Simulation summary

formula & system & theory & remark & result \\
\hline
Au substituting for Ta in amorphous Ta$_{50}$N$_{32}$O$_{18}$ & mean over sites & RPBE on r²SCAN geometries & not checked against measurements; a learned potential made the glass; some hops differ from the host atom's; only 2 sites gave a value; sites were chosen for an easy hop of the host's atom & binding energy to a neighbouring Ta vacancy (positive if they attract) -0.13 eV \\
Ru on Ta's site in amorphous Ta2N & mean over sites & RPBE on r²SCAN geometries & not checked against measurements; a learned potential made the glass; some hops differ from the host atom's; only 2 sites gave a value; sites were chosen for an easy hop of the host's atom & binding energy to a neighbouring Ta vacancy (positive if they attract) -0.10 eV; activation energy of the vacancy hop relative to Ta's own (barrier difference less binding) -0.14 eV \\
Ru substituting for Ta in amorphous Ta$_{50}$N$_{32}$O$_{18}$ & mean over sites & PBEsol on r²SCAN geometries & not checked against measurements; a learned potential made the glass; some hops differ from the host atom's; sites were chosen for an easy hop of the host's atom & binding energy to a neighbouring Ta vacancy (positive if they attract) -0.32 eV \\
Ag on Ta's site in amorphous Ta75Si25 & mean over sites & r²SCAN & not checked against measurements; a learned potential made the glass; sites were chosen for an easy hop of the host's atom & binding energy to a neighbouring Ta vacancy (positive if they attract) 0.36 eV; barrier to hop into a neighbouring Ta vacancy 0.37 eV; activation energy of the vacancy hop relative to Ta's own (barrier difference less binding) -0.48 eV \\